Computed values

According to DFT (r2SCAN), Li4TiOsO6 in C2 has a zz component of the Os electric-field-gradient tensor in its principal axis system of 3.28 ×10²¹ V/m² and an asymmetry parameter of the electric field gradient at Os of 0.84. At the DFT (r2SCAN) level, rhombohedral IrNi2Sr in R3m shows a zz component of the Ir electric-field-gradient tensor in its principal axis system of 17.3 ×10²¹ V/m² and an asymmetry parameter of the electric field gradient at Ir of 0.00. According to DFT (r2SCAN), Y2PtGa3 in Fmmm has a zz component of the Pt electric-field-gradient tensor in its principal axis system of 38.8 ×10²¹ V/m² and an asymmetry parameter of the electric field gradient at Pt of 0.05. According to DFT (r2SCAN), Sr8In2P in C2/m has a zz component of the In electric-field-gradient tensor in its principal axis system of -10.9 ×10²¹ V/m², an asymmetry parameter of the electric field gradient at In of 0.68, a magnitude of the In quadrupole coupling constant of 203 MHz, a highest pure quadrupole resonance frequency of indium of 32.5 MHz, a zz component of the P electric-field-gradient tensor in its principal axis system of 2.29 ×10²¹ V/m² and an asymmetry parameter of the electric field gradient at P of 0.49. According to DFT (r2SCAN), tetragonal InPt2La5 in I4/mcm has a zz component of the Pt electric-field-gradient tensor in its principal axis system of -8.30 ×10²¹ V/m² and an asymmetry parameter of the electric field gradient at Pt of 0.76. According to DFT (r2SCAN), YbAuCd in Pnma has a zz component of the Au electric-field-gradient tensor in its principal axis system of 19.6 ×10²¹ V/m², an asymmetry parameter of the electric field gradient at Au of 0.88, a magnitude of the Au quadrupole coupling constant of 260 MHz and a highest pure quadrupole resonance frequency of gold of 146 MHz. According to DFT (r2SCAN), La2AuGa in P4/mmm has a zz component of the Au electric-field-gradient tensor in its principal axis system of 1.29 ×10²¹ V/m² and an asymmetry parameter of the electric field gradient at Au of 0.00. At the r²SCAN+rVV10 level, Na3Tl3HgCl8 in R-3m shows a zz component of the Hg electric-field-gradient tensor in its principal axis system of 2.23 ×10²¹ V/m², an asymmetry parameter of the electric field gradient at Hg of 0.00, a magnitude of the Hg quadrupole coupling constant of 20.9 MHz and a highest pure quadrupole resonance frequency of mercury of 10.4 MHz. At the DFT (r2SCAN) level, SrAuScSe3 in Pnma shows a zz component of the Au electric-field-gradient tensor in its principal axis system of 15.3 ×10²¹ V/m² and an asymmetry parameter of the electric field gradient at Au of 0.08. At the DFT (r2SCAN) level, tetragonal ZnCu3Pt4 in I4/mmm shows a zz component of the Pt electric-field-gradient tensor in its principal axis system of 7.23 ×10²¹ V/m² and an asymmetry parameter of the electric field gradient at Pt of 0.74. According to r²SCAN+rVV10, La4IrAsSe2 in P2/m has a zz component of the Ir electric-field-gradient tensor in its principal axis system of 38.9 ×10²¹ V/m², an asymmetry parameter of the electric field gradient at Ir of 0.24, a magnitude of the Ir quadrupole coupling constant of 767 MHz and a highest pure quadrupole resonance frequency of iridium of 387 MHz. At the DFT (r2SCAN) level, monoclinic InBa8Ge2 in C2/m shows a zz component of the In electric-field-gradient tensor in its principal axis system of 4.27 ×10²¹ V/m², an asymmetry parameter of the electric field gradient at In of 0.43, a magnitude of the In quadrupole coupling constant of 79.7 MHz, a highest pure quadrupole resonance frequency of indium of 13.1 MHz, a zz component of the Ge electric-field-gradient tensor in its principal axis system of 1.54 ×10²¹ V/m² and an asymmetry parameter of the electric field gradient at Ge of 0.45. According to DFT (r2SCAN), PtCuSi in Pnma has a zz component of the Pt electric-field-gradient tensor in its principal axis system of -7.08 ×10²¹ V/m² and an asymmetry parameter of the electric field gradient at Pt of 0.49. At the DFT (r2SCAN) level, hexagonal HgCaGe in P63mc shows a zz component of the Hg electric-field-gradient tensor in its principal axis system of 21.6 ×10²¹ V/m² and an asymmetry parameter of the electric field gradient at Hg of 0.00. According to DFT (r2SCAN), CaPtAl11 in C2/m has a zz component of the Pt electric-field-gradient tensor in its principal axis system of 2.78 ×10²¹ V/m² and an asymmetry parameter of the electric field gradient at Pt of 0.70. At the DFT (r2SCAN) level, tetragonal In8PtLa2 in P4/mmm shows a zz component of the Pt electric-field-gradient tensor in its principal axis system of -2.26 ×10²¹ V/m² and an asymmetry parameter of the electric field gradient at Pt of 0.00. According to DFT (r2SCAN), rhombohedral AlCu2PtSc4 in R-3m has a zz component of the Pt electric-field-gradient tensor in its principal axis system of 2.27 ×10²¹ V/m² and an asymmetry parameter of the electric field gradient at Pt of 0.00. According to DFT (r2SCAN), monoclinic Ga2Ir2Ba2B in C2/m has a zz component of the Ir electric-field-gradient tensor in its principal axis system of 10.7 ×10²¹ V/m² and an asymmetry parameter of the electric field gradient at Ir of 0.44. At the DFT (r2SCAN) level, orthorhombic AuLi2 in Pnma shows a zz component of the Au electric-field-gradient tensor in its principal axis system of -10.2 ×10²¹ V/m², an asymmetry parameter of the electric field gradient at Au of 0.99, a magnitude of the Au quadrupole coupling constant of 135 MHz and a highest pure quadrupole resonance frequency of gold of 77.8 MHz. At the DFT (r2SCAN) level, Li2ScIrO6 in P21/c shows a zz component of the Ir electric-field-gradient tensor in its principal axis system of 11.0 ×10²¹ V/m², an asymmetry parameter of the electric field gradient at Ir of 0.92, a magnitude of the Ir quadrupole coupling constant of 217 MHz and a highest pure quadrupole resonance frequency of iridium of 123 MHz. At the DFT (r2SCAN) level, ScAu2Zn2Ga in P-3m1 shows a zz component of the Au electric-field-gradient tensor in its principal axis system of 17.5 ×10²¹ V/m², an asymmetry parameter of the electric field gradient at Au of 0.00, a magnitude of the Au quadrupole coupling constant of 232 MHz and a highest pure quadrupole resonance frequency of gold of 116 MHz. At the DFT (r2SCAN) level, orthorhombic IrRhCoNb in Pmmm shows a zz component of the Ir electric-field-gradient tensor in its principal axis system of 11.5 ×10²¹ V/m² and an asymmetry parameter of the electric field gradient at Ir of 0.33. According to DFT (r2SCAN), hexagonal Zn3Au2Zr in P6/mmm has a zz component of the Au electric-field-gradient tensor in its principal axis system of -10.4 ×10²¹ V/m² and an asymmetry parameter of the electric field gradient at Au of 0.00. At the DFT (r2SCAN) level, orthorhombic ZnPt2Ni in Cmmm shows a zz component of the Pt electric-field-gradient tensor in its principal axis system of 12.4 ×10²¹ V/m² and an asymmetry parameter of the electric field gradient at Pt of 0.07. At the DFT (r2SCAN) level, tetragonal Zn4AuPd2 in I4/mmm shows a zz component of the Au electric-field-gradient tensor in its principal axis system of 16.0 ×10²¹ V/m² and an asymmetry parameter of the electric field gradient at Au of 0.00. At the r²SCAN+rVV10 level, rhombohedral Bi6AuPt in R-3 shows a zz component of the Pt electric-field-gradient tensor in its principal axis system of 1.64 ×10²¹ V/m², an asymmetry parameter of the electric field gradient at Pt of 0.00, a zz component of the Au electric-field-gradient tensor in its principal axis system of 11.7 ×10²¹ V/m², an asymmetry parameter of the electric field gradient at Au of 0.00, a magnitude of the Au quadrupole coupling constant of 155 MHz and a highest pure quadrupole resonance frequency of gold of 77.6 MHz. According to DFT (r2SCAN), trigonal IrCoSb2 in P-3m1 has a zz component of the Ir electric-field-gradient tensor in its principal axis system of -13.3 ×10²¹ V/m² and an asymmetry parameter of the electric field gradient at Ir of 0.03. According to DFT (r2SCAN), orthorhombic PtPdMo in Pmmm has a zz component of the Pt electric-field-gradient tensor in its principal axis system of -4.74 ×10²¹ V/m² and an asymmetry parameter of the electric field gradient at Pt of 0.51. According to DFT (r2SCAN), trigonal IrCrSrO6 in P312 has a zz component of the Ir electric-field-gradient tensor in its principal axis system of 12.0 ×10²¹ V/m², an asymmetry parameter of the electric field gradient at Ir of 0.66, a magnitude of the Ir quadrupole coupling constant of 237 MHz and a highest pure quadrupole resonance frequency of iridium of 127 MHz. At the DFT (r2SCAN) level, AcAuAsH in P3m1 shows a zz component of the Au electric-field-gradient tensor in its principal axis system of -8.61 ×10²¹ V/m², an asymmetry parameter of the electric field gradient at Au of 0.00, a magnitude of the Au quadrupole coupling constant of 114 MHz and a highest pure quadrupole resonance frequency of gold of 57.0 MHz. According to DFT (r2SCAN), trigonal Hg2AgCs3F9 in P-3m1 has a zz component of the Hg electric-field-gradient tensor in its principal axis system of -0.71 ×10²¹ V/m², an asymmetry parameter of the electric field gradient at Hg of 0.00, a magnitude of the Hg quadrupole coupling constant of 6.66 MHz and a highest pure quadrupole resonance frequency of mercury of 3.33 MHz. According to DFT (r2SCAN), tetragonal IrHf4As in P4/mcc has a zz component of the Ir electric-field-gradient tensor in its principal axis system of -20.9 ×10²¹ V/m² and an asymmetry parameter of the electric field gradient at Ir of 0.00.